Formula  Space group  System  Functional  Remark  Result
CH3C(CH2)CH3 adsorbed on the Ru (10-15) facet  -  -  r²SCAN+rVV10//rev-vdW-DF2  the same calculation in rev-vdW-DF2 missed its lab check  adsorption energy E_ads (negative = bound) -2.09 eV; formation energy referenced to gas-phase CH4 and H2 1.61 eV
monoclinic hafnium oxide  P21/c, No. 14  Ti atom occupying a Hf lattice site, charge +1, spin 1/2, about C1 symmetry, nucleus: O with 3 Hf at 2.03 to 2.18 Å, 2.76 Å from the atom with the most spin  PBEsol on HSE06 geometries  -  ¹⁷O isotropic hyperfine coupling constant -4.63 MHz; ¹⁷O anisotropic hfi parameter (A∥ − a)/2 -9.44 MHz; Voronoi spin population of the atom 0.060 electrons